ScInO3 in R-3, Sc vacancy by r²SCAN with HSE06 band edges (remark: further charges may be stable) → trap level Et − Ev (+3/+2) 0.64 eV, trap depth Ec − Et (+3/+2) 4.23 eV, trap level Et − Ev (+2/+1) 1.19 eV, trap depth Ec − Et (+2/+1) 3.68 eV, trap level Et − Ev (-2/-3) 1.98 eV, trap depth Ec − Et (-2/-3) 2.90 eV
zincblende Si₀.₅Ge₀.₅, oxygen–hydrogen complex (Oᵢ–Hᵢ), ordered arrangement of the alloy atoms by DFT-r2SCAN → trap level Et − Ev (+1/-1) 0.38 eV
Sc₃InS₆ in R3, chromium-for-scandium substitution, Wyckoff position 3a (0, 0, 0.2) by DFT-HSE06 → trap level Et − Ev (0/-1) 2.00 eV, trap depth Ec − Et (0/-1) 0.40 eV
CdGaPS in R3m, cadmium vacancy by DD-RSH-CAM (remark: further charges may be stable) → trap level Et − Ev (-1/-2) 1.22 eV, trap depth Ec − Et (-1/-2) 1.15 eV
ZnSnP₁₄ in Pnma, oxygen-for-phosphorus substitution, Wyckoff position 8d at (0.14, 0.05, 0.12) by r²SCAN with HSE06 band edges → trap level Et − Ev (+1/-1) 1.19 eV, trap depth Ec − Et (+1/-1) 0.70 eV
corundum (Al₂O₃), magnesium–chlorine complex (Mg_Al–Cl_O) by DFT-r2SCAN (remark: Cl_O–Mg_Al(-2) has rearranged away from the named sites; the host may rearrange around Cl_O–Mg_Al(-2); at or just beyond a band edge in HSE06) → trap level Et − Ev (0/-2) 7.51 eV
BiCdS₂Br in C2/m, sulfur-on-bromine antisite defect by r²SCAN with HSE06 band edges → trap level Et − Ev (+3/-1) 0.77 eV, trap depth Ec − Et (+3/-1) 1.81 eV
AgInW₂O₈ in P2/c, fluorine-for-oxygen substitution, 4g site at (0.37, 0.4, 0.45) by r²SCAN with HSE06 band edges (remark: further charges may be stable) → trap level Et − Ev (+1/0) 2.67 eV, trap depth Ec − Et (+1/0) 0.85 eV
Ag₃NSeO₃ in R3c, sulfur-for-nitrogen substitution by r²SCAN with HSE06 band edges → trap level Et − Ev (+1/0) 0.95 eV, trap depth Ec − Et (+1/0) 0.90 eV, trap level Et − Ev (0/-1) 1.34 eV, trap depth Ec − Et (0/-1) 0.51 eV
Cd₃O₂S in Cc, cadmium-on-sulfur antisite defect by r²SCAN with HSE06 band edges → trap level Et − Ev (+2/+1) 1.09 eV, trap depth Ec − Et (+2/+1) 0.05 eV, trap level Et − Ev (+1/0) 1.13 eV, trap depth Ec − Et (+1/0) 0.01 eV
ZrS2 in P63mc, F on S's site, site 2a at 0 0 0.12 by DFT-HSE06 → trap level Et − Ev (+1/0) 1.76 eV, trap depth Ec − Et (+1/0) 0.02 eV
rutile TiO2 in P42/mnm, Nb on Ti's site next to a vacancy of Ti by DFT-r2SCAN (remark: sensitive to the host's soft mode; the host may rearrange around Nb_Ti–v_Ti(+1)) → trap level Et − Ev (+1/-3) 0.28 eV
MgSe₂O₅ in Pbcn, oxygen vacancy, Wyckoff position 8d at (0.19, 0.21, 0.16) by DD-RSH-CAM (remark: further charges may be stable) → trap level Et − Ev (+2/+1) 2.15 eV, trap depth Ec − Et (+2/+1) 3.68 eV, trap level Et − Ev (+1/0) 2.47 eV, trap depth Ec − Et (+1/0) 3.36 eV
AlN, arsenic-for-nitrogen substitution by r²SCAN with HSE06 band edges → trap level Et − Ev (+3/+2) 0.37 eV, trap depth Ec − Et (+3/+2) 5.23 eV, trap level Et − Ev (+2/+1) 0.77 eV, trap depth Ec − Et (+2/+1) 4.83 eV, trap level Et − Ev (+1/0) 1.45 eV, trap depth Ec − Et (+1/0) 4.15 eV
InSbS₃ in Pnma, native sulfur interstitial by r²SCAN+rVV10 with HSE06 band edges (remark: further charges may be stable) → trap level Et − Ev (+2/0) 0.96 eV, trap depth Ec − Et (+2/0) 1.18 eV, trap level Et − Ev (0/-2) 2.12 eV, trap depth Ec − Et (0/-2) 0.01 eV
Rb2Hg2SnTe4 in C2/m, La on Hg's site by r²SCAN+rVV10 with HSE06 band edges → trap level Et − Ev (+1/0) 0.74 eV, trap depth Ec − Et (+1/0) 0.00 eV
Sr3SbBO3 in P63/mmc, B vacancy by r²SCAN with HSE06 band edges → trap level Et − Ev (0/-1) 0.07 eV, trap depth Ec − Et (0/-1) 2.85 eV, trap level Et − Ev (-1/-2) 0.84 eV, trap depth Ec − Et (-1/-2) 2.08 eV, trap level Et − Ev (-2/-3) 1.26 eV, trap depth Ec − Et (-2/-3) 1.66 eV
SrCuSbOSe₂ in P2₁/m, copper vacancy by r²SCAN with HSE06 band edges → trap level Et − Ev (0/-1) 0.06 eV, trap depth Ec − Et (0/-1) 1.81 eV
4H-SiC, lithium-for-silicon substitution, Wyckoff position 2a (0, 0, 0) by DFT-HSE06 → trap level Et − Ev (+1/0) 0.28 eV, trap depth Ec − Et (+1/0) 2.87 eV, trap level Et − Ev (0/-1) 1.13 eV, trap depth Ec − Et (0/-1) 2.01 eV, trap level Et − Ev (-1/-2) 1.56 eV, trap depth Ec − Et (-1/-2) 1.59 eV
wurtzite BeO, magnesium-for-beryllium substitution by r²SCAN with HSE06 band edges (remark: further charges may be stable) → trap level Et − Ev (0/-2) 9.38 eV, trap depth Ec − Et (0/-2) 0.19 eV
LaB3O6 in C2/c, N on O's site, site 8f at 0.11 0.11 0.72 by r²SCAN with HSE06 band edges → trap level Et − Ev (0/-1) 2.61 eV, trap depth Ec − Et (0/-1) 4.79 eV
BaP₁₀ in Cmc2₁, sulfur-for-phosphorus substitution, Wyckoff position 4a (0, 0.19, 0.58) by DFT-HSE06 → trap level Et − Ev (+1/-1) 1.36 eV, trap depth Ec − Et (+1/-1) 0.59 eV
CuGePS in R3m, sulfur-on-phosphorus antisite defect by r²SCAN with HSE06 band edges → trap level Et − Ev (+1/0) 0.50 eV, trap depth Ec − Et (+1/0) 0.15 eV
CdS in P6₃mc, silver-for-cadmium substitution, 2b site (1/3, 2/3, 0.25) by r²SCAN+rVV10 with HSE06 band edges (remark: further charges may be stable) → trap level Et − Ev (0/-1) 0.97 eV, trap depth Ec − Et (0/-1) 1.21 eV